| formula | space group | case | theory | remark | result |
|---|---|---|---|---|---|
| hafnium indium selenide HfInSe2 | R3m, no. 160 | (11-20) facet, slab thickness = 7.2 Å | r²SCAN | - | density of states within about 0.2 eV of the Fermi level 0.487 states/eV per atom |
| Ca8Rh intermetallic | Fm-3m, no. 225 | (111) facet, slab thickness = 12.7 Å | GGA-PBEsol | doubtful | density of states within about 0.2 eV of the Fermi level 0.964 states/eV per atom |
| VRh | P4/mmm | (110) surface, 15.3 Å film | BEEF-vdW | - | density of states within about 0.2 eV of the Fermi level 1.120 states/eV per atom |
| TaNiAl2 intermetallic | P4/mmm, no. 123 | (110) facet, slab thickness = 4.0 Å | vdW-DF-C09 | - | density of states within about 0.2 eV of the Fermi level 0.512 states/eV per atom |
| BaPt2In intermetallic | P6_3/mmc, no. 194 | (10-10) facet, slab thickness = 4.0 Å | HSE | doubtful | density of states within about 0.2 eV of the Fermi level 0.629 states/eV per atom |
| CoPt4Cu5 | P-1 | - | GGA-PBEsol | - | density of states within about 0.2 eV of the Fermi level 0.874 states/eV per atom; spin polarisation near the Fermi level -45.07 %; shear modulus (Hill average) 70.28 GPa; Young's modulus (Hill average) 190.4 GPa; largest spin moment on one atom 1.921 μB; Poisson's ratio (Hill average) 0.355 |
| vanadium molybdenum sulfide V2MoS6 | C2/m, no. 12 | sheet, layer count 2 | rVV10 | doubtful | density of states within about 0.2 eV of the Fermi level 0.418 states/eV per atom |
| Sc2Ir6B | Fm-3m | (111) surface, 9.2 Å film | HSE12s | - | density of states within about 0.2 eV of the Fermi level 0.683 states/eV per atom |